Relaxed structures from a DFT study of an extra O atom in amorphous Ta50C25N25

They can include metastable forms, forms that only their symmetry keeps from distorting, and reference structures, such as a clean host or a free molecule. Many lattices were held, and may come from another functional. Learned potentials proposed many of the starting structures, and made any amorphous part.

A cell of the glass with one added O atom (28 C, 28 N, 1 O and 56 Ta atoms), relaxed in r2SCAN:
113
Lattice="11.2137 0.1837 -0.1675 0.1822 11.0135 0.0896 -0.1683 0.0916 11.1235" pbc="T T T"
Ta 6.554 8.298 0.102
C 10.463 11.18 0.111
Ta 6.036 0.214 0.23
Ta 2.632 2.059 0.422
N 0.181 5.909 0.559
N 3.572 4.218 0.711
Ta 9.357 9.513 0.794
Ta 4.323 6.161 0.937
N 1.2 3.408 0.973
Ta 1.505 7.354 1.038
Ta 1.36 10.448 0.956
N 8.809 4.996 1.09
Ta 8.708 1.323 1.182
N 6.387 6.5 1.437
Ta 4.13 9.431 1.543
C 10.06 2.782 1.71
Ta 10.983 4.713 1.87
Ta 8.698 6.851 1.918
N 10.399 8.178 2.106
C 4.963 0.115 2.325
N 2.134 8.892 2.305
C 8.86 10.604 2.475
N 7.358 2.114 2.648
Ta 2.743 4.136 2.577
N 0.941 0.368 2.709
N 1.485 5.988 2.802
Ta 6.806 9.665 2.799
Ta 3.074 1.065 2.924
Ta 8.554 3.807 3.005
C 4.201 5.602 3.13
N 5.006 8.461 3.255
Ta 11.025 1.981 3.368
Ta 6.054 6.572 3.43
Ta 3.151 7.422 3.449
N 4.011 2.816 3.549
C 9.797 5.592 3.493
N 7.791 7.96 3.514
Ta 5.804 1.583 3.739
N 0.923 3.468 3.868
Ta 0.118 6.834 3.929
Ta 9.533 9.102 3.867
Ta 1.62 9.86 4.085
Ta 8.495 0.708 4.158
N 6.937 4.834 4.281
Ta 4.674 10.063 4.556
C 9.438 2.673 4.702
C 2.695 0.449 4.836
Ta 4.835 4.253 4.782
C 6.731 10.809 4.832
Ta 8.356 6.411 4.91
N 0.12 8.788 4.975
Ta 10.69 4.43 5.148
C 3.146 8.73 5.346
Ta 2.097 2.469 5.737
C 5.869 2.59 5.68
Ta 7.855 3.548 5.804
N 0.526 6.018 5.837
C 6.435 7.129 5.829
N 9.147 8.169 5.773
Ta 7.311 9.114 6.07
C 3.289 4.181 6.226
Ta 1.523 7.838 6.305
C 5.509 6.236 6.354
Ta 10.2 1.655 6.619
C 8.939 5.153 6.642
Ta 10.338 9.762 6.616
Ta 6.905 0.953 6.662
Ta 4.583 8.234 6.81
Ta 2.643 10.523 6.794
C 0.454 3.147 6.94
Ta 10.14 6.838 7.213
Ta 4.557 2.561 7.282
C 2.815 1.411 7.471
Ta 1.431 5.011 7.456
C 8.361 2.247 7.634
Ta 4.212 5.468 7.673
C 1.151 9.362 7.703
C 8.13 10.2 7.692
Ta 7.247 6.124 7.862
N 2.773 7.023 7.914
Ta 9.906 3.897 8.246
N 4.007 9.659 8.198
C 5.577 1.016 8.295
N 5.457 4.013 8.44
N 10.304 8.57 8.426
Ta 1.468 2.376 8.735
Ta 6.105 10.022 8.706
C 10.607 1.838 8.818
N 2.725 4.307 8.932
C 0.019 5.599 8.962
Ta 1.034 7.62 9.136
Ta 8.452 8.409 9.056
Ta 8.674 0.546 9.204
Ta 7.096 2.999 9.196
Ta 3.634 0.51 9.279
N 8.179 4.709 9.328
Ta 0.3 10.482 9.366
Ta 3.857 8.078 9.758
C 5.388 6.678 9.859
Ta 4.274 3.604 10.145
C 1.584 0.712 10.291
Ta 9.689 5.896 10.278
C 7.567 10.045 10.377
Ta 1.417 4.783 10.504
N 2.457 6.717 10.624
N 7.402 1.697 10.653
N 0.805 8.931 10.747
C 4.769 9.832 10.661
N 4.384 1.707 10.849
Ta 6.978 5.681 10.817
Ta 10.909 2.278 10.898
O 6.089 3.905 10.944
C 8.451 7.535 10.978

A cell of the glass with one added O atom (28 C, 28 N, 1 O and 56 Ta atoms), relaxed in r2SCAN:
113
Lattice="10.9231 0.0665 -0.241 0.0669 10.9614 -0.185 -0.2429 -0.1852 11.2615" pbc="T T T"
C 10.845 10.853 -0.397
Ta 9.944 6.774 -0.134
Ta 7.951 10.774 -0.123
C 8.747 1.769 0.002
N 8.753 8.772 0.054
N 5.89 10.284 0.099
Ta 5.187 1.453 0.203
N 8.21 5.688 0.304
Ta 4.37 4.273 0.384
Ta 2.009 6.451 0.459
Ta 4.836 8.155 0.459
N 6.119 3.155 1.021
C 5.63 6.118 1.049
Ta 2.242 9.6 1.115
Ta 10.457 9.189 1.275
Ta 10.492 1.428 1.393
Ta 2.418 2.054 1.442
Ta 7.534 7.541 1.437
C 9.273 3.566 1.675
Ta 7.744 2.088 1.807
C 2.603 4.631 1.8
C 3.169 7.685 1.84
Ta 0.359 4.496 1.852
C 0.082 6.864 1.895
N 4.32 1.151 2.03
Ta 7.189 4.833 2.033
Ta 5.872 10.7 2.162
N 5.943 8.619 2.368
Ta 4.252 5.831 2.643
N 0.863 2.616 2.799
C 9.377 4.493 2.76
N 8.9 8.578 2.753
C 0.322 10.715 2.831
Ta 5.136 2.914 2.978
Ta 9.616 6.526 3.321
N 7.453 6.557 3.341
Ta 1.633 7.053 3.298
Ta 9.041 10.612 3.414
Ta 4.121 8.752 3.524
Ta 3.244 0.813 3.826
C 9.102 1.715 3.91
C 6.998 3.669 3.932
Ta 2.209 3.907 3.929
O 0.696 5.292 3.916
N 6.966 10.596 3.872
N 4.207 4.332 4.156
Ta 7.291 8.497 4.231
Ta 1.351 9.648 4.358
Ta 0.318 1.513 4.531
Ta 7.048 1.649 4.653
N 4.929 1.638 4.819
Ta 8.965 3.725 4.764
C 0.229 7.781 4.896
N 2.732 7.8 4.939
Ta 6.856 5.656 5.086
C 3.337 10.297 5.087
C 9.992 7.316 5.271
C 8.86 9.736 5.327
N 2.321 2.175 5.385
Ta 3.868 6.119 5.397
Ta 5.474 10.536 5.39
N 2.437 4.752 5.933
N 10.423 2.639 6.038
Ta 4.236 3.276 5.995
N 0.37 0.012 6.068
C 7.231 7.44 6.139
Ta 10.607 9.222 6.331
Ta 9.245 0.837 6.376
N 5.347 5.121 6.542
Ta 1.167 6.579 6.468
C 7.106 0.536 6.579
N 8.107 4.655 6.623
Ta 3.46 8.812 6.59
Ta 2.188 0.453 6.757
Ta 1.387 3.396 7.048
Ta 9.059 6.554 6.982
N -0.068 5.032 7.124
Ta 7.596 9.412 7.073
N 5.381 9.276 7.161
N 5.373 2.504 7.467
Ta 5.52 7.135 7.53
C 3.149 6.966 7.61
Ta 9.516 3.503 7.697
N 9.653 10.499 7.867
Ta 6.557 4.082 8.046
C 0.299 7.716 8.044
N 2.773 10.006 8.14
N 1.798 1.74 8.345
Ta 6.553 1.122 8.493
N 2.061 4.303 8.804
Ta 3.757 2.861 8.885
C 7.932 2.664 8.956
Ta 0.182 5.636 9.12
C 9.245 6.847 9.1
N 7.019 10.116 9.111
Ta 3.348 5.807 9.327
Ta 2.017 8.272 9.336
Ta 10.217 9.03 9.289
Ta 4.894 9.654 9.32
N 4.614 0.854 9.402
Ta 9.53 1.112 9.491
Ta 7.574 8.054 9.539
C 4.966 4.365 9.578
C 5.313 7.544 9.649
Ta 2.482 0.424 9.914
Ta 0.86 2.908 10.115
Ta 6.272 5.773 10.383
Ta 8.886 3.717 10.748
C 3.191 9.502 10.694
C 3.02 2.393 10.856
C 0.045 4.725 11.044
C 0.663 8.07 11.093
C 0.672 0.69 11.185
